Calculated properties

We ran transition-state theory on rev-vdW-DF2//r2SCAN+rVV10 (no better than guessing on published processes) on the initial uptake of HfCl4 after the inhibitor bis(dimethylamino)dimethylsilane (100 Pa; a full layer wherever it stays) on clean Ru(0001) vs. amorphous HfO₂ with 6.7 OH/nm² (precursor at 10 Pa) (remark: this method missed its lab check on sticking probabilities; first steps on ideal surfaces, not a film's selectivity; one patch of a glass that a learned potential made; the limits are for a further step that takes 1 s or no time; this approach missed its lab check on selectivity; uptake on HfO2 may be too high; uptake on Ru(0001) may be too high) and found that its lower limit of log10 of the uptake rate on Ru(0001) over that on HfO2 (150 °C) is -5.2, its lower limit of log10 of the uptake rate on Ru(0001) over that on HfO2 (250 °C) is -7.5, its lower limit of log10 of the uptake rate on Ru(0001) over that on HfO2 (350 °C) is -9.0, its upper limit of log10 of the uptake rate on Ru(0001) over that on HfO2 (150 °C) is -2.1, its upper limit of log10 of the uptake rate on Ru(0001) over that on HfO2 (250 °C) is -0.6 and its upper limit of log10 of the uptake rate on Ru(0001) over that on HfO2 (350 °C) is -0.4.